Simulation summary

wurtzite-derived Mg<sub>2</sub>SbN<sub>3</sub> (-0.8% uniaxial strain parallel to [001]) was studied in PET-OMat-S (machine-learned potential), where its atomic volume equals 14 Å³ per atom. La3YS4 [Cmmm] was studied in r2SCAN+SOC, where its atomic volume equals 24 Å³ per atom.